First-principles data

gaseous SiMe2(OH)2, name: dihydroxydimethylsilane by CCSD(T)//ωB97X-D3(BJ) (remark: not checked against measurements) => vertical ionization energy 10.78 eV, adiabatic IE 9.65 eV
gas-phase ion-pair formation e⁻ + HfPh(OMe)3 → HfPh(OMe)2⁺ (rearranged) + OCH3⁻ + e⁻ by B2GP-PLYP-D3(BJ)//ωB97X-D3(BJ) (remark: not checked against measurements) => thermodynamic threshold energy at 0 K 9.51 eV
CaTiO3 perovskite (2 Sc_Ti + 1 O vacancy per 8 f.u.), most stable configuration found, fully relaxed, P1 symmetry, pseudocubic a ≤ b ≤ c by DFT-LDA (remark: the same calculation in r2SCAN+rVV10 missed its lab check; the cell is polar, so this may be a frozen ferroelectric's response) => soft-mode frequency along the a axis 83 1/cm, frequency of the b-polarised soft phonon 143 1/cm, frequency of the soft mode polarized along c 115 1/cm, fraction of the a-axis ionic permittivity due to the soft mode 0.26, relative contribution of the soft mode to the lattice dielectric constant along b 0.17, soft-mode fraction of the ionic dielectric tensor component ε_ion,cc 0.07
F-precovered Ir(111) (11.6 F per nm²) with adsorbed NH2NH, slab area 1.03 × 10⁻¹⁴ cm² per cell by rev-vdW-DF2 => net atoms-in-molecules (AIM) charge of the adsorbate 0.15 e, change in work function due to adsorption -0.90 eV, maximum harmonic vibrational wavenumber of the adsorbate 3223 1/cm
a-InZnO (In:Zn = 1:2), O atom (bonded to 4 Zn; 3.54 Å from the defect) at an O vacancy holding one H (charge +1; as H on metal; the missing O was bonded to 2 In and 2 Zn; nearest metals Zn at 1.9 Å, In at 2.1 Å, In at 2.3 Å, Zn at 2.9 Å and Zn at 3.5 Å) by LAK on r2SCAN geometries (remark: such values missed their lab check; a learned potential made the glass; the sign means little, as η is near 1) => C_Q(¹⁷O) -0.78 MHz
Si–H bond-breaking reaction of Si(OH)3-H with HF in water, extra explicit waters: 3, etchant: 1 M, mechanism: associative by B3LYP-D4/C-PCM (remark: this method missed its lab check) => ΔG(lower → upper point) at T = 25 °C using the barrier-determining pair from ωB97M-V 81.3 kJ mol⁻¹
2H-WS2:Ta (P63/mmc, 12.5% W-site substitution, [Ta] = 2.3×10²¹ cm⁻³), bulk layered material, ordered neutral dopants, lattice constants fixed at pristine r2SCAN+rVV10 values, SOC neglected by TASK on r2SCAN+rVV10 geometries (remark: the same calculation in HSE06 missed its lab check) => conductivity effective mass along c for the undoped host with rigid bands at the same hole concentration 1.17 m0, optical mass for E ⊥ c in the rigid-band model of the undoped crystal at matched hole density 0.724 m0
CHOH* → CH* + OH* on Al/Co-terminated CoAl(110) by optB88-vdW//rev-vdW-DF2 (remark: not checked against measurements) => ΔE_rxn (species adsorbed separately) -1.24 eV